We ran r2SCAN on HSE06 geometries on La on Zr's site next to Sc on Hf's site in HfZrO4 (Pc) (polar orthorhombic phase, Hf and Zr in alternate (001) planes, charge -1, spin 1/2, about C1 symmetry, nucleus: Zr with 7 O at 2.03 to 2.28 Å, 2.09 Å from the atom with the most spin) (remark: this charge is never the stable one; the isotropic part is numerically unsure by about 3 MHz; the isotropic part lacks core polarization; in a test radical the isotropic part was over 25% off the all-electron value) and found that its isotropic component of the ⁹¹Zr hyperfine tensor is 12.5 MHz.
We ran DD-PBE0 on HSE06 geometries on Ca on Zr's site in monoclinic ZrO2 (P21/c) (charge -1, spin 1/2, about C1 symmetry, nucleus: Zr with 7 O at 2.04 to 2.24 Å, 2.12 Å from the atom with the most spin) (remark: this charge is never the stable one; the isotropic part is numerically unsure by about 3 MHz; the isotropic part lacks core polarization) and found that its isotropic component of the ⁹¹Zr hyperfine tensor is 11.4 MHz.
When a nitrogen–zirconium defect pair (N_O–Zr_Al) in alpha-Al2O3 (R-3c) (charge +1, spin 1/2, about C1 symmetry, nucleus: Zr with 5 O at 1.97 to 2.17 Å and 1 N at 2.18 Å, part of the defect, 2.18 Å from the atom with the most spin) is calculated with PBEsol on HSE06 geometries (remark: the isotropic part is numerically unsure by about 3 MHz; the isotropic part lacks core polarization), the isotropic component of the ⁹¹Zr hyperfine tensor is -36.7 MHz.